{"formula": "ZrHfCN", "sg": "#160", "xc": "MS2", "remark": "doubtful: it includes the strain energy of another functional's geometry", "ΔHf [eV per atom]": -1.47}
{"formula": "InGa2AlO6", "sg": "#146", "xc": "SevenNet-l3i5 (machine-learned potential)", "ΔHf [eV per atom]": -2.02}
{"formula": "InGaAlN3", "sg": "#4", "xc": "PET-OMat-S+D3(BJ) (machine-learned potential)", "ΔHf [eV per atom]": -0.73}
{"formula": "TaBiV2O10", "sg": "#6", "xc": "GGA-PBE", "ΔHf [eV per atom]": -1.96}
{"formula": "CuPS2", "sg": "#38", "xc": "PET-OMAD-S (machine-learned potential)", "ΔHf [eV per atom]": 0.09}
{"formula": "Li2MgNb2O7", "sg": "#139", "xc": "r²SCAN+rVV10", "ΔHf [eV per atom]": -2.65}
{"formula": "LiGaF4", "sg": "#166", "xc": "PBE+D3(BJ)", "ΔHf [eV per atom]": -2.82}
{"formula": "Pb4ZnS2Te3", "sg": "Cm", "xc": "PET-OMat-S (machine-learned potential)", "ΔHf [eV per atom]": -0.40}
{"formula": "SnMgO2", "sg": "#99", "xc": "rVV10", "ΔHf [eV per atom]": -1.94}
{"formula": "rock-salt LiH", "xc": "PET-OMat-S (machine-learned potential)", "ΔHf [eV per atom]": -0.44, "measured": "formation enthalpy -90.54 kJ/mol (298.15 K)"}
{"formula": "Al2Ga2SiO8", "sg": "#12", "xc": "rSCAN", "remark": "doubtful: it includes the strain energy of another functional's geometry", "ΔHf [eV per atom]": -2.77}
{"formula": "HgSiN2", "sg": "P3m1", "xc": "GGA-PBE", "ΔHf [eV per atom]": 0.29}